Calculated properties

compound & space group & system & lab value & functional & result \\
\hline
molybdenum iron boride & No. 127 & - & density = 8.441 g/cm³ & DFT-LDA & calculated density 8.95 g/cm^3; energy above the convex hull of competing phases 57 meV/atom; total DOS at the Fermi energy 0.55 per eV per atom \\
iron chromium nitride (FeCr3N2) & No. 129 & (001) slab & - & r2SCAN meta-GGA & work function φ 3.4 eV \\
CsDy2Ru6Ge4As2 & No. 139 & - & - & r2SCAN meta-GGA & E_f -0.6 eV per atom \\
Cd4(SH)S3Cl & No. 11 & - & - & r²SCAN+rVV10 & E_f -0.8 eV per atom \\
chromium selenide (Cr5Se8) & No. 12 & - & - & r2SCAN meta-GGA & bulk modulus K 40 GPa \\
SbTe2 & No. 156 & - & - & r²SCAN+D4 & calculated density 6.28 g/cm^3; energy above the convex hull of competing phases 15 meV/atom \\
BiSe & R-3m & (0001) surface & - & r²SCAN+D4 & surface formation energy 0.1 J/m² \\
Na2LiBa4AgTe4F4 & No. 16 & - & - & HSE06 hybrid DFT & calculated minimum direct band gap 3.27 eV; calculated band gap including spin-orbit coupling 3.03 eV \\
iron cobalt nickel silicide (Fe5Co9NiSi5) & No. 31 & - & - & r2SCAN meta-GGA & E_f -0.4 eV per atom \\
intermetallic Ba3YPd4 & No. 11 & - & - & r2SCAN meta-GGA & E_f -0.6 eV per atom \\
(111) intermetallic NiPtCuIn surface & No. 47 & sites: 2 & - & RPA, on RPBE's structures & adsorption energy of CO in the random phase approximation -1.24 eV \\
(001) Cu5InSi2Se8 surface & No. 5 & - & - & r2SCAN meta-GGA & surface formation energy 0.4 J/m² \\
intermetallic Fe4Ni5Al10 & No. 83 & - & - & r2SCAN meta-GGA & rigidity modulus 92 GPa; Young modulus 224 GPa \\
gold indium oxide (AuInO2) & No. 166 & - & - & r²SCAN+rVV10 & bulk modulus K 146 GPa \\
NiAs-type magnesium selenide & No. 194 & - & MgSe (cubic): density = 4.2 g/cm³; MgSe (phase not stated): cohesive energy = 662 kJ/mol (heats of formation) & r²SCAN+rVV10 & calculated density 4.21 g/cm^3; energy above the convex hull of competing phases 13 meV/atom; atomization energy per atom 3.72 eV per atom \\
GdAg7TiV7O8F32 & No. 1 & - & - & r2SCAN meta-GGA & bulk modulus K 34 GPa \\